Simulation summary

We ran PBEsol on polar orthorhombic (Pca21) Hf0.5Zr0.5O2 with Mg on 3.12% of the cation sites, compensating vacancies on 1.56% of the O sites and uncompensated vacancies on 1.56% of the O sites (stress-free, one quasi-random Zr16Hf15MgO62 cell, uniform polarization reversal with the polar and spacer layers swapping roles) (remark: the same calculation in r2SCAN+rVV10 missed its lab check; real films switch at far lower fields) and found that its intrinsic coercive field from the path's steepest slope (forward) is 10.2 MV/cm and its intrinsic coercive field from the path's steepest slope (backward) is 8.7 MV/cm. We ran r2SCAN+rVV10 on N-doped Pca2₁ HfO2 with N substituting on 3.12% of the anion sublattice and compensating O vacancies on 1.56% of O sites ((111) film, in-plane strain +2% (biaxial), Hf32O61N2 cell, uniform P → −P with polar and spacer layers swapped) (remark: this method missed its lab check; another path to the same state is lower; real films switch at far lower fields) and found that its intrinsic coercive field from the path's steepest slope (forward) is 15.3 MV/cm and its intrinsic coercive field from the path's steepest slope (backward) is 14.0 MV/cm. When wurtzite ZnO doped with 8.33% Cd on the cation sites ((0001) epitaxial film, biaxial strain of -3%, alloy modelled by one Zn44Cd4O48 SQS, spatially uniform P reversal passing through hexagonal BN-like layers) is calculated with r²SCAN (remark: the same calculation in r2SCAN+rVV10 missed its lab check; real films switch at far lower fields), the intrinsic coercive field from the path's steepest slope (forward) is 53.5 MV/cm and the intrinsic coercive field from the path's steepest slope (backward) is 44.5 MV/cm. When polar orthorhombic (Pca21) Hf0.5Zr0.5O2 with Se on 1.56% of the anion sites (stress-free, one quasi-random Hf16Zr16O63Se cell, uniform polarization reversal with the polar and spacer layers swapping roles) is calculated with r2SCAN+rVV10 (remark: this method missed its lab check; another path to the same state is lower; real films switch at far lower fields), the intrinsic coercive field from the path's steepest slope (forward) is 15.1 MV/cm and the intrinsic coercive field from the path's steepest slope (backward) is 9.9 MV/cm. When polar orthorhombic (Pca21) HfO2 with In on 6.25% of the cation sites and compensating vacancies on 1.56% of the O sites (biaxially strained (-2%) (111) film, single Hf30In2O63 SQS, coherent polarization reversal through the tetragonal structure) is calculated with LDA (remark: the same calculation in r2SCAN+rVV10 missed its lab check; the tetragonal structure is distorted; real films switch at far lower fields), the intrinsic coercive field from the path's steepest slope (forward) is 13.3 MV/cm and the intrinsic coercive field from the path's steepest slope (backward) is 11.0 MV/cm. When calcium- and germanium-codoped wurtzite GaN, with 4.17% and 4.17% of cation sites occupied, respectively (σ = 0, Ga44Ca2Ge2N48 SQS (one configuration), homogeneous P reversal, wurtzite → h-BN-like → inverted wurtzite) is calculated with r²SCAN (remark: the same calculation in r2SCAN+rVV10 missed its lab check; real films switch at far lower fields), the intrinsic coercive field from the path's steepest slope (forward) is 40.5 MV/cm and the intrinsic coercive field from the path's steepest slope (backward) is 40.7 MV/cm. When polar orthorhombic (Pca21) ZrO2 ((101) film at -1% biaxial strain, uniform polarization reversal with oxygen crossing the cation planes, through Pbcm) is calculated with PBEsol (remark: the same calculation in r2SCAN+rVV10 missed its lab check; real films switch at far lower fields), the intrinsic coercive field from the path's steepest slope (forward) is 13.8 MV/cm and the intrinsic coercive field from the path's steepest slope (backward) is 13.9 MV/cm. We ran PBEsol on polar orthorhombic (Pca21) Hf0.5Zr0.5O2 with Mg on 6.25% of the cation sites and compensating vacancies on 3.12% of the O sites ((001) film at -2% biaxial strain, one quasi-random Hf15Zr15Mg2O62 cell, uniform polarization reversal with oxygen crossing the cation planes, through Pbcm) (remark: the same calculation in r2SCAN+rVV10 missed its lab check; real films switch at far lower fields) and found that its intrinsic coercive field from the path's steepest slope (forward) is 23.7 MV/cm and its intrinsic coercive field from the path's steepest slope (backward) is 14.7 MV/cm. When polar orthorhombic (Pca21) Hf0.5Zr0.5O2 with Al on 6.25% of the cation sites, Gd on 6.25% of the cation sites and compensating vacancies on 3.12% of the O sites (stress-free, one quasi-random Hf14Zr14Al2Gd2O62 cell, uniform polarization reversal with oxygen crossing the cation planes, through Pbcm) is calculated with r²SCAN (remark: the same calculation in r2SCAN+rVV10 missed its lab check; real films switch at far lower fields), the intrinsic coercive field from the path's steepest slope (forward) is 15.2 MV/cm and the intrinsic coercive field from the path's steepest slope (backward) is 18.1 MV/cm. We ran r²SCAN on N-doped Pca2₁ Hf0.5Zr0.5O2 with N substituting on 3.12% of the anion sublattice and compensating O vacancies on 1.56% of O sites ((111)-oriented film at +2% epitaxial strain, biaxial, one Hf16Zr16O61N2 special quasirandom structure, uniform switching through the Pbcm phase, oxygen ions passing through the cation planes) (remark: the same calculation in r2SCAN+rVV10 missed its lab check; real films switch at far lower fields) and found that its intrinsic coercive field from the path's steepest slope (forward) is 18.1 MV/cm and its intrinsic coercive field from the path's steepest slope (backward) is 17.3 MV/cm. When Hf0.5Zr0.5O2:(Zn,W) in the polar Pca2₁ phase, on 6.25% and 6.25% of cation sites respectively (cell relaxed to zero stress, single Hf14Zr14Zn2W2O64 SQS, all units switched together through Pbcm, oxygen penetrating the cation planes) is calculated with PBEsol (remark: the same calculation in r2SCAN+rVV10 missed its lab check; real films switch at far lower fields), the intrinsic coercive field from the path's steepest slope (forward) is 15.7 MV/cm and the intrinsic coercive field from the path's steepest slope (backward) is 14.6 MV/cm. When ZrO2 (polar orthorhombic, No. 29) doped with Nb on 6.25% of cation sites and N on 3.12% of anion sites (stress-free, single Zr30Nb2O62N2 special quasirandom structure, collective polarization reversal through the nonpolar tetragonal intermediate) is calculated with r2SCAN+rVV10 (remark: this method missed its lab check; real films switch at far lower fields), the intrinsic coercive field from the path's steepest slope (forward) is 8.7 MV/cm and the intrinsic coercive field from the path's steepest slope (backward) is 10.2 MV/cm.